Simulation summary

r2SCAN predicts that a C dangling bond with three Si neighbors and an added F atom near the 4H-SiC(11-20)/SiO2 interface (0.9 Å on the 4H-SiC side of interface 2) (remark: one site in one model; the site was built around H, so may be tight; a lower structure may be missing; the passivant doesn't stay bonded at the defect; the defect moves or rebonds away from this site; its depth differs with its charge; not checked against measurements) has a binding energy (bound if positive) versus interstitial F at a depth of 5.7 Å in 4H-SiC, Fermi energy at mid-gap of 4H-SiC of 3.32 eV.